crystal & symmetry & case & functional & remark & result \\
\hline
reaction Ti(N(CH3)2)2Cl2* → Ti(N(CH3)2)2Cl* + Cl* on Al-terminated γ-TiAl(110) precovered with 7.3 CH3 per nm² & - & surface cell area 1.37 nm² & r²SCAN+rVV10//rev-vdW-DF2 & the same calculation in rev-vdW-DF2 missed its lab check on clean surfaces' barriers; the surface itself rearranges; the layer rearranges into a lower form than its reference; an adsorbed state may be short-lived; the barrier may be far too high, as the path may not begin at the reactant's lowest pose; counts from the reactant's rearranged layer; the slab's lower magnetic state isn't used & forward activation barrier from the adsorbed reactant 0.50 eV \\
OH-terminated α-cristobalite SiO$_{2}$(101) with 4.9 single Si-OH groups per nm² & - & band of the bend of OH bonded to Hf and Si (the higher in wavenumber of 2 such; one mode per cell) at the reacting site before the step Hf-O-H* + SiMe3(NMe2) → Hf-O-SiMe3* + HNMe2 (earlier: HfCl4 binds at O-H and loses Cl as HCl, then H2O replaces the grafted group's Cl with OH, releasing HCl (three times)), cell area 1.6 nm² & r²SCAN+rVV10 & - & weight of the assigned motion in the band 79 % \\
amorphous Al$_{2}$O$_{3}$ with 7.2 OH/nm² & - & band of the O-H stretch of hydrogen-bonded OH bonded to two Al (the higher in wavenumber of 2 such; one mode per cell) at the reacting site before the step O-H* + HfCl4 → O-HfCl3* + HCl, cell area 1.1 nm² & r²SCAN+rVV10 & such values missed their lab check in r2SCAN+rVV10; one small patch, and a learned potential made the glass; other bonds also changed, which the equation doesn't show & ω$_{harm}$ 3563 cm⁻¹; harmonic wavenumber after deuteration (H → D) 2593 cm⁻¹ \\
clean (110)-oriented tungsten surface & - & one impact of a neutral 75 eV Ar atom, perpendicular impact, aimed 0.87 Å laterally from a surface W at the very top and 0.84 Å from a deeper W 2.1 Å beneath the top, 0 K slab, at the instant of greatest force on the projectile & r²SCAN molecular dynamics & one trajectory, not a mean & force experienced by the projectile 140.7 eV/Å; projectile–nearest W distance 1.36 Å; instantaneous penetration depth of the projectile from the topmost host atom (negative above it) -0.84 Å; projectile kinetic energy 29.87 eV \\
Si(OEt)4 adsorbed on hydroxylated bixbyite In2O3(111), with 3.4 bridging OH per nm² & - & non-dissociative adsorption, θ = 0.56 nm⁻² & r²SCAN+rVV10 & - & shortest O(adsorbate)-In(surface) bond length 2.29 Å; shortest Si(adsorbate)-O(surface) bond length 1.79 Å; largest Si-O bond length change upon adsorption 0.099 Å; largest C-O bond length change upon adsorption -0.018 Å \\
(110) facet of RuAl, Al/Ru-terminated, with adsorbed NO & - & surface cell area 1.01 nm² & RPBE//rev-vdW-DF2 & not checked against measurements & E$_{ads}$ per adsorbate at 13.8 nm⁻² (average, negative = bound) -1.25 eV \\
amorphous In-Zn oxide (In:Zn = 1:1) & - & O atom (bonded to 3 In and 1 Zn at 2.06 to 2.32 Å), defect-free, quenched sample 7 & r²SCAN with semicore states & such values missed their lab check; a learned potential made the glass & nuclear quadrupole coupling constant C_Q of ¹⁷O 2.55 MHz \\
luzonite-type Ga$_{3}$AlAs$_{4}$ & - & $\mathrm{Mn_{i}}$ defect, alloy with ordered site occupancies & DD-RSH-CAM & a lower state may be missing; this method missed its lab check & maximum stable charge state 2 e; lower end of the stable charge-state range 0.00 e \\
ZrSi2 & Cmcm & free-standing 1.83 nm thick (001) film, 10 atomic layers & PBEsol + non-self-consistent spin-orbit coupling on rescaled r²SCAN geometries & - & density of states at the Fermi level 0.288 states/(eV atom) \\
amorphous gallium zinc oxide with an atomic Ga:Zn ratio of 1:1 & - & Ga atom (bonded to 4 O; 4.00 Å from the defect) at an O vacancy with one H 3.9 Å away (charge -1; as H on metal; the missing O was bonded to 3 Ga; the metals nearest to the vacant site are Ga at 1.3 Å, Ga at 1.5 Å, Zn at 1.8 Å, Zn at 3.2 Å and Zn at 3.3 Å) & HSE06 on r²SCAN geometries & such values missed their lab check; a learned potential made the glass; metals trap two of the electrons & C_Q(⁷¹Ga) 19.1 MHz \\
GeH$_{2}$(OH)-SiH$_{3}$ + ClO⁻ reaction in aqueous solution (Ge–Si bond oxidation, SiGe cluster model) & - & explicit solvation by 3 extra waters, 1 molar etchant, oxidation in more than one elementary step & PBE0-D3(BJ)/SMD//B3LYP-D4 & this method missed its lab check & ΔG(separated reactants → reactant complex) at 25 °C 19.4 kJ/mol; Gibbs free energy of the intermediate (adduct) relative to the separated reactants at 25 °C 35.8 kJ/mol; relative free energy of the second TS (reference: separated reactants), Si–O bond forming as the Ge–Si and O–Cl bonds break, 25 °C 47.8 kJ/mol; Gibbs free energy of the product complex relative to the separated reactants at 25 °C -393.6 kJ/mol \\
MgZn$_{3}$Se$_{4}$ & No. 215 & $\mathrm{N_{i}}$ defect, alloy with ordered site occupancies & HSE & - & shortest N–Se bond length, q = +1 1.73 Å; shortest N–Se bond length, q = 0 1.83 Å; shortest N–Zn bond length, q = -1 1.94 Å \\
wurtzite aluminum nitride & - & $\mathrm{Hf_{Al}}$–$\mathrm{Ge_{Al}}$ complex, charge +1, spin 1/2, about C1 symmetry, nucleus: Hf with 4 N at 2.02 to 2.08 Å, part of the defect, 2.89 Å from the atom with the most spin & HSE & this charge is never the stable one; the isotropic part lacks core polarization & hafnium-177 hyperfine interaction tensor eigenvalue closest to zero 35.2 MHz; hafnium-177 hyperfine interaction tensor eigenvalue with the middle absolute value 37.3 MHz; ¹⁷⁷Hf principal hyperfine coupling constant (largest in magnitude) 92.1 MHz \\
aluminum (Al) & No. 225 & $\mathrm{Li_{Al}}$ defect & r²SCAN & - & atomic magnetic moment of lithium 0 μ_B; defect relaxation volume -0.2 Å³; minimum Li-Al distance 2.82 Å \\
V_O near the interfaces of a HfO$_{2}$/SiO$_{2}$ bilayer on Si(110) & - & Si(110)/a-SiO$_{2}$ interface 1, upper Si face, 0.2 Å inside the SiO$_{2}$, site with 2 nearest-neighbor Si & r²SCAN & one site in one model; shallow levels aren't counted & most stable charge state over the full Si bandgap 0.00 e \\
reaction AlCpCl2* → AlCl2* + (Cp)* on Al-terminated NiAl(100) & - & - & RPBE//rev-vdW-DF2 & this method puts whole depositions too far uphill; an adsorbate's ring lies on the surface, and has nearly left its metal & reaction energy relative to isolated adsorbed species, without coadsorbate interactions -0.60 eV \\